First-principles data

MgPo (magnesium polonide) (space group F4̄3m), type: rock salt; the RPA on a second structure type (on r²SCAN's orbitals); relative energy ΔE of the NaCl-type structure (RPA) 45 meV atom⁻¹
zinc blende magnesium selenide, type: rock salt; the RPA on a second structure type (on r²SCAN's orbitals); relative energy ΔE of the NaCl-type structure (RPA) -11 meV atom⁻¹
zinc-blende LiI (space group F-43m), type: rock salt; the RPA on a second structure type (on r²SCAN's orbitals); relative energy ΔE of the NaCl-type structure (RPA) 11 meV atom⁻¹